First-principles data

A neutral Pt-on-Te antisite defect (Pt_Te) in Sc6PtTe2 (P31m, No. 157) (27-atom simulation cell) was studied in PBEsol, where its density of states within about 0.4 eV of the Fermi energy equals 1.182 states/eV per atom.
Within HSE06, a nanosheet of ordered PtSe1.5Te0.5 (P2/m, No. 10) (1-layer-thick film) is found to have a computed band gap of 0.95 eV.
Ru2Sn3Pb (Fmm2, No. 42) was studied in r2SCAN+rVV10, where its cell volume per atom equals 19.9 A^3/atom.
Within vdW-DF3-opt2, a nanosheet of Sb2S2Te (R3m, No. 160) (N = 3 layers) (remark: doubtful) is found to have a workfunction of 4.31 eV.
the Li3Ba2NbN4(001) surface (C2/c, No. 15) (9.6 Å thick) was studied in optB88-vdW (remark: doubtful: it includes the strain energy of another functional's geometry), where its surface formation energy equals 1.09 J m-2.
Within vdW-DF2, ordered PbSn2Zn0.5Hg0.5Se4 (C2/m, No. 12) is found to have a density of states within about 0.4 eV of the Fermi energy of 0.252 states/eV per atom.
V2TaMoS8 (Imm2) was studied in LDA (remark: doubtful: it includes the strain energy of another functional's geometry), where its E_form equals -1.19 eV atom⁻¹.
the Pd8AuIn2(100) surface (C2/m, No. 12) (13.4 Å thick) was studied in HISS (remark: doubtful: it includes the strain energy of another functional's geometry), where its surface formation energy equals 1.44 J m-2.